DFT results

RuIr [P-6m2] by rev-vdW-DF2 (remark: doubtful: it includes the strain energy of another functional's geometry) → formation energy -0.01 eV/atom
high-temperature BaGeO3, (100) slab, d_slab = 9.1 Å by HSE12 → calculated smallest direct gap 5.715 eV
PdNb2S2Se4 [#12], neutral O interstitial, 27-atom supercell by r2SCAN+rVV10 → largest shift of a host atom 0.600 Å
MoPt2SiGe2 [#26], (110) slab, d_slab = 9.9 Å by PBEsol → density of states within about 0.2 eV of the Fermi level 0.435 states/eV per atom
ZrSe2I2 [P-1] by r2SCAN+D3(BJ) → hole mass (harmonic mean over directions) 1.068 m_e
MgTiCuIn, (110) surface slab, around 11 angstroms thick, outermost indium swapped out for tin by r²SCAN → density of states within about 0.2 eV of the Fermi level 0.492 states/eV per atom, spin polarisation near the Fermi level 2.16 %, largest spin moment on one atom 0.885 μB
K3WS4 [#217], (001) slab, d_slab = 19.0 Å by r2SCAN+SOC (remark: doubtful: it includes the strain energy of another functional's geometry) → surface energy 0.26 J/m2
ordered Cd0.5Hg0.5S0.625Te0.375 [#6], Sb-for-Cd substitution (site 1 of 4), 1 of 8 replaced by SOGGA11 → calculated widest gap near the Fermi level 0.339 eV, calculated gap between filled and empty levels 0.000 eV
Ir2CoZn [#160], (11-20) slab, d_slab = 6.7 Å by PBEsol → mean distance to the nearest neighbour 2.493 Å, distance between the film's outermost nuclei 5.571 Å, shortest distance between two atoms 2.413 Å
InPO4 [#141], Cd-for-In substitution, 1 of 6 replaced by DD-RSH-CAM → calculated widest gap near the Fermi level 5.216 eV, calculated gap between filled and empty levels 0.000 eV, net spin moment of the cell 1 μB, largest spin moment on one atom 0.190 μB [experimental value: undoped InPO4 (orthorhombic, Cmcm): band gap = 4.5 eV]
AgAl [#59], (001) slab, d_slab = 9.4 Å by TM → work function 4.11 eV
MgCdO2 [Pmmn] by MACE-MPA-0 (machine-learned potential) → lowest optical phonon at the zone centre (negative if imaginary) 88.38 cm⁻¹